Zr2NbAu (space group P4/mmm), (110) surface, 4.8 Å film / r²SCAN+SOC (remark: doubtful) / density of states within about 0.2 eV of the Fermi level: 1.171 states/eV per atom
ordered GaAs$_{0.375}$Sb$_{0.625}$ (space group Amm2, No. 38), Te-for-Sb substitution (site 3 of 4), 1 in 10 / r2SCAN meta-GGA / lattice constant a: 4.247 Å / lattice constant b: 8.487 Å / lattice constant c: 23.80 Å / mean distance from the doped site to its 4 nearest neighbours: 2.743 Å / change in volume per atom: 1.272 %
NpOSe (space group P4/nmm, No. 129), As-for-Se substitution, 1 in 8 / LDA+U (remark: doubtful) / density of states within about 0.4 eV of the Fermi level: 0.474 states/eV per atom / spin polarisation near the Fermi level: 31.65 %
V$_4$PS$_8$ (space group F$\bar{4}$3m, No. 216), neutral vanadium-site vacancy, 26-atom cell / PBEsol+DMFT / largest lasting moment of a d shell in the paramagnet: 0.612 μB / largest instantaneous moment of a d shell: 1.885 μB
NpAsS (space group P4/nmm, No. 129) / r2SCAN meta-GGA / theoretical band gap: 0.00 eV
TaMn$_2$B$_4$ (tantalum manganese boride) (space group Immm, No. 71) / vdW-DF2 / density of states within about 0.2 eV of the Fermi level: 0.361 states/eV per atom / spin polarisation near the Fermi level: -6.55 % / largest spin moment on one atom: 1.801 μB
monoclinic diarsenic tritelluride, Mo-for-Te substitution (site 1 of 3), 1 in 18 / DFT-LDA / theoretical gap between filled and empty levels: 0.000 eV
intermetallic Zr$_2$AuAg(110) surface (space group P4/mmm, No. 123), 4.3 Å film / DFT (PBEsol) / work function: 3.77 eV
HfTiGe$_2$O$_8$ (space group Imm2, No. 44), neutral O-site vacancy (site 1 of 4), 24-atom cell, from the pure elements / HSE06 hybrid DFT / defect formation energy: 4.74 eV
Cr3Ge (space group Pm-3n), Cu substituting for Ge, 1 in 8 / r2SCAN meta-GGA / substitution energy: 1.27 eV
CsNaPb$_2$Br$_6$ (cesium sodium lead bromide) (space group R3, No. 146), neutral Li interstitial, 30-atom cell / PBEsol+SOC (remark: doubtful: the moment doesn't fit the electron count, so bands are partly filled on this k-mesh) / net spin moment of the cell: 0.720 μB / largest spin moment on one atom: 0.180 μB / largest orbital moment on one atom, in size: 0.061 μB
Hf2SnGeO8 (space group Cmm2), neutral Ge-on-Sn antisite, 48-atom cell, from the pure elements / AM05 (remark: doubtful: it includes the strain energy of another functional's geometry) / defect formation energy: 0.52 eV
intermetallic MgZrRuRh(110) surface (space group F$\bar{4}$3m, No. 216), 4.5 Å film / r²SCAN+D3(BJ)-ATM / density of states within about 0.2 eV of the Fermi level: 0.994 states/eV per atom
VPtGa (space group I4mm), neutral Pt-on-Ga antisite, 27-atom cell, from the pure elements / PET-MAD-S 1.6 (machine-learned potential) / defect formation energy: -0.44 eV
cubic perovskite rubidium magnesium trichloride, Sb-for-Mg substitution, 1 in 7 / HISS (remark: doubtful: the run may have ended in a false, metastable or unconverged electronic or spin state) / theoretical widest gap near the Fermi level: 4.080 eV / theoretical gap between filled and empty levels: 0.000 eV / largest spin moment on one atom: 0.458 μB
intermetallic HfCoAl$_2$, (001) surface slab, about 13 Å thick (on the ordered crystal's own axes), with In for the outermost Al / r2SCAN meta-GGA / density of states within about 0.2 eV of the Fermi level: 0.407 states/eV per atom